At the LAK on r2SCAN geometries level, an O atom (bonded to 2 Ga and 1 Zn; 3.60 Å from the defect) at an O vacancy (charge 0; the missing O was bonded to 1 Ga and 3 Zn; nearest metals Zn at 1.2 Å, Ga at 1.4 Å, Zn at 3.0 Å, Zn at 3.2 Å and Ga at 3.2 Å) in amorphous mixed oxide of indium, gallium and zinc in the atomic proportions 1:3:2 (remark: such values missed their lab check; a learned potential made the glass; includes a lasting rearrangement of the glass) shows a ¹⁷O quadrupole coupling C_Q (eQV_zz/h) of -3.93 MHz. According to LAK on r2SCAN geometries, an O atom (neighbours Ga at 1.91 Å (which has 3 O), Ga at 1.98 Å (5 O), Zn at 2.03 Å (4 O), In at 2.29 Å (6 O); 2.97 Å from the defect) at an O vacancy (charge 0; the missing O was bonded to 1 In, 1 Ga and 1 Zn; nearest metals Ga at 1.6 Å, In at 1.6 Å, Zn at 2.0 Å, In at 3.3 Å and Zn at 3.4 Å) in amorphous In-Ga-Zn oxide (In:Ga:Zn = 2:1:2) (remark: such values missed their lab check; a learned potential made the glass) has a ¹⁷O quadrupole coupling C_Q (eQV_zz/h) of -1.73 MHz and an electric-field-gradient (EFG) asymmetry η of 0.68.